Simulation summary

Within r²SCAN+rVV10 shifted to the HSE06 gap, triclinic C₁₈H₂₆Cl₂N₂ (No. 2) is found to have a refractive index at 589 nm in a direction 50° from the a axis of 1.57, a refractive index at 589 nm in a direction 42° from the a axis of 1.84 and a 589 nm refractive index for polarization 29° off the c-axis of 1.93.

monoclinic BiPm₂Na₃Se₆ (No. 12) was studied in r²SCAN+rVV10 shifted to the HSE06 gap, where its refractive index n for 589 nm light polarised normal to (001) equals 2.67, its real part of the refractive index for E ∥ b at 589 nm equals 2.89 and its refractive index along the a axis at 589 nm equals 2.90.